{"formula": "orthorhombic aurous iodide", "sg": "Cmme, orthorhombic", "xc": "HSE06", "calculated least direct gap [eV]": 2.73}